First-principles data

* Ag<sub>2</sub>Bi<sub>2</sub>O<sub>2</sub>SeS (P4mm, No. 99), free holes: HSE06 + spin-orbit coupling highest power factor over relaxation time (300 K) 21 ×10¹⁰ W/(m K² s), highest power factor over relaxation time (600 K) 48 ×10¹⁰ W/(m K² s), highest power factor over relaxation time (900 K) 65 ×10¹⁰ W/(m K² s)